DFT results

a-SiO2 slab with 4.1 surface OH per nm², reaction O-H* + TiCl4 → O-TiCl3* + HCl at a full inhibitor layer of bis(dimethylamino)dimethylsilane (bound by SiMe2(NMe2)2 + H* → SiC4H12N* + C2H7N; 2.1 per nm²), in-plane cell area 1.45 nm² by rev-vdW-DF2//r2SCAN+rVV10 (remark: not checked against measurements; one patch of a glass that a learned potential made; the slab has a lower form) -> saddle-point energy relative to the isolated reactants 0.15 eV, activation energy E_a referenced to the adsorbed state 0.54 eV, reaction energy from the separated reactants to the adsorbed products -0.07 eV, ΔE_rxn (separated reactants → separated products) 0.00 eV
a-Al2O3 slab with 7.2 surface OH per nm², reaction O-H* + Mo(NtBu)2(NMe2)2 → O-Mo(NtBu)2(NMe2)* + HNMe2 (Mo(NtBu)2(NMe2)2 = bis(tert-butylimido)bis(dimethylamido)molybdenum) at a full inhibitor layer of acetylacetone (enol) (bound by Hacac + OH* → C5H7O2* + H2O; 3.6 per nm²), less one molecule per cell,, in-plane cell area 1.11 nm² by HSE06-D3(BJ)//r2SCAN+rVV10 (remark: not checked against measurements; a lower path may exist; one patch of a glass that a learned potential made; the slab has a lower form) -> saddle-point energy relative to the isolated reactants 1.04 eV, change in transition-state energy due to the inhibitor (inhibited − uninhibited, most favorable site on each) 2.24 eV
a-HfO2 slab with 6.7 surface OH per nm², reaction O-[C5H13O2Si]* + Ru(EtCp)2 → O-Ru(EtCp)* + [C5H13O2Si]EtCp* (Ru(EtCp)2 = bis(ethylcyclopentadienyl)ruthenium) at a full inhibitor layer of trimethoxy(propyl)silane (bound by Si(nPr)(OMe)3 + H* → SiC5H13O2* + CH4O; 2.5 per nm²), less one molecule per cell,, in-plane cell area 1.19 nm² by rev-vdW-DF2//r2SCAN+rVV10 (remark: not checked against measurements; from a constrained structure, not a true saddle; one patch of a glass that a learned potential made) -> saddle-point energy relative to the isolated reactants 4.71 eV, activation energy E_a referenced to the adsorbed state 5.61 eV
bare Mo(110), reaction MoO2(acac)2 → C10H13MoO6* + H* (by C-H scission; MoO2(acac)2 = bis(acetylacetonato)dioxomolybdenum) at a full inhibitor layer of butanethiol (bound by BuSH → C4H9S* + ½ H2; 5.9 per nm²), 1.54 nm² cell by optB88-vdW//r2SCAN+rVV10 (remark: not checked against measurements; from a constrained structure, not a true saddle; the inhibitors move aside, over an unknown barrier) -> saddle-point energy relative to the isolated reactants 4.32 eV, activation energy E_a referenced to the adsorbed state 5.27 eV, change in transition-state energy due to the inhibitor (inhibited − uninhibited, most favorable site on each) 10.06 eV
H-capped silicon (100)-(2×1) surface, one H on each atom of the dimers, reaction Mo(PhEt)2 → Mo(PhEt)* + PhEt (with further changes of bonds; Mo(PhEt)2 = bis(ethylbenzene)molybdenum), in-plane cell area 1.18 nm² by HSE06-D3(BJ)//r2SCAN+rVV10 (remark: r2SCAN+rVV10 missed its lab check on barriers; a lower path may exist; a structure isn't fully relaxed; from a constrained structure, not a true saddle) -> saddle-point energy relative to the isolated reactants 1.45 eV
amorphous Si2N2O, reaction Si-O + H2 → Si-H + H-O of one molecule with one Si-O bond, at one 1.64 Å bond picked for a low transition state, with the attacked Si bonded to 1 O and 3 N, and the leaving O to 2 Si at an angle of 115° to the bond by PBE0-D3(BJ) on r2SCAN+rVV10 geometries (remark: barely checked against measurements; a learned potential made the glass; probably about 0.2 eV too low, to judge by coupled cluster on molecules; the attacked bond doesn't fully break) -> energy of the activated complex relative to the free gas and the bare glass 1.60 eV, activation energy relative to the molecule's lowest-energy state next to the bond 1.64 eV
OH-terminated a-MoO3 (4.1 OH/nm²) as a model for molybdenum native oxide, reaction MoCl5 → MoCl4* + Cl* at a full inhibitor layer of 3-hexyne (bound by hexyne + H* → C6H11*; 2.7 per nm²), less one molecule per cell,, in-plane cell area 1.46 nm² by HSE06-D3(BJ)//r2SCAN+rVV10 (remark: not checked against measurements; its electronic state is in doubt; one patch of a glass that a learned potential made; the top may be a constrained point on the way into the layer) -> saddle-point energy relative to the isolated reactants -0.28 eV, activation energy E_a referenced to the adsorbed state 0.26 eV, change in transition-state energy due to the inhibitor (inhibited − uninhibited, most favorable site on each) 0.15 eV
bare (001) face of TiSi2 in the C54 structure (Strukturbericht notation), reaction RuCpEt(CO)2 → C9H9O2Ru* + H* (by C-H scission; RuCpEt(CO)2 = dicarbonyl(cyclopentadienyl)(ethyl)ruthenium), in-plane cell area 1.57 nm² by r2SCAN+rVV10 (remark: this method missed its lab check on barriers; the slab has a lower form) -> saddle-point energy relative to the isolated reactants -1.97 eV
organosilicate glass (SiCOH) with one methyl group to three Si (modelled as Si30C10O55H30), reaction Si-CH3 + HCl → Si-Cl + CH4 of one molecule with one Si-CH3 bond, mean over 3 typical bonds by r2SCAN on r2SCAN+rVV10 geometries (remark: barely checked against measurements; the glass is a bond-switching model; probably about 0.2 eV too low, to judge by coupled cluster on molecules) -> energy of the activated complex relative to the free gas and the bare glass 1.96 eV, activation energy relative to the molecule's lowest-energy state next to the bond 1.98 eV
bare tungsten(110), reaction CoCp2 → C10H9Co* + H* (by C-H scission; CoCp2 = bis(cyclopentadienyl)cobalt), in-plane cell area 1.13 nm² by rev-vdW-DF2//r2SCAN+rVV10 (remark: r2SCAN+rVV10 missed its lab check on barriers) -> saddle-point energy relative to the isolated reactants -3.37 eV
carbon-doped oxide (SiCOH) with two CH3 for every three Si (amorphous Si27C18O45H54 model), reaction Si-CH3 + H2 → Si-H + CH4 of one molecule with one Si-CH3 bond, site selected for a low-lying product state, Si–C distance 1.84 Å, first shell of 3 O and 1 C for the attacked Si, 3 H and 1 Si for the leaving C, Si–C–neighbor angles 107°, 112°, 113° by r2SCAN on r2SCAN+rVV10 geometries (remark: barely checked against measurements; the glass is a bond-switching model; other bonds change too; probably about 0.2 eV too low, to judge by coupled cluster on molecules) -> energy of the activated complex relative to the free gas and the bare glass 3.08 eV, activation energy relative to the molecule's lowest-energy state next to the bond 3.00 eV
amorphous Si3N4 with 4.3 NH2 and 4.3 NH per nm², reaction [C6H4N3]* + MoCl5 → Cl* + [C6H4N3]MoCl4 at a full inhibitor layer of benzotriazole (bound by benzotriazole + NH2* → C6H4N3* + NH3; 3.4 per nm²), 1.16 nm² cell by r2SCAN+rVV10 (remark: not checked against measurements; from a constrained structure, not a true saddle; its edge-sharing tetrahedra may be unusually reactive; one patch of a glass that a learned potential made; the slab has a lower form) -> saddle-point energy relative to the isolated reactants 0.52 eV, activation energy E_a referenced to the adsorbed state 1.24 eV
bare copper(111), reaction Hf(NMe2)4 → Hf(NMe2)3* + NMe2* (Hf(NMe2)4 = tetrakis(dimethylamido)hafnium) at a full inhibitor layer of 1,3-dimethylimidazol-2-ylidene (bound by IMe → C5H7N2* + ½ H2; 3.4 per nm²), less one molecule per cell,, in-plane cell area 1.48 nm² by optB88-vdW//r2SCAN+rVV10 (remark: not checked against measurements; the inhibitors move aside, over an unknown barrier) -> saddle-point energy relative to the isolated reactants 1.54 eV, activation energy E_a referenced to the adsorbed state 2.75 eV, reaction energy from the separated reactants to the adsorbed products 1.32 eV
bare ruthenium(0001), reaction [C5H6O2]H* + Hf(NEtMe)4 → [C5H6O2]Hf(NEtMe)3* + HNEtMe (Hf(NEtMe)4 = tetrakis(ethylmethylamido)hafnium) at a full inhibitor layer of acetylacetone (enol) (bound by Hacac → C5H7O2* + ½ H2; 2.5 per nm²), in-plane cell area 1.57 nm² by rev-vdW-DF2//r2SCAN+rVV10 (remark: not checked against measurements; the top may be a constrained point on the way into the layer) -> saddle-point energy relative to the isolated reactants -0.32 eV, activation energy E_a referenced to the adsorbed state 0.67 eV
amorphous Zr2Al2O7, reaction Al-O + NH3 → Al-NH2 + H-O of one molecule with one Al-O bond, at one 1.83 Å bond picked for a low transition state, with the attacked Al bonded to 5 O, and the leaving O to 2 Al and 1 Zr at angles of 111° and 127° to the bond by rev-vdW-DF2 on r2SCAN+rVV10 geometries (remark: barely checked against measurements; a learned potential made the glass; other bonds change too; probably about 0.2 eV too low, to judge by coupled cluster on molecules; the search is unsure in glasses with a metal; the attacked bond doesn't fully break) -> energy of the activated complex relative to the free gas and the bare glass 1.17 eV, activation energy relative to the molecule's lowest-energy state next to the bond 1.28 eV
a-Hf2Si2O5N2, reaction Si-N + H2O → Si-OH + H-N of one molecule with one Si-N bond, lowest value found among bonds of this type by r2SCAN on r2SCAN+rVV10 geometries (remark: barely checked against measurements; a learned potential made the glass; probably about 0.2 eV too low, to judge by coupled cluster on molecules; the search is unsure in glasses with a metal) -> energy of the activated complex relative to the free gas and the bare glass -0.01 eV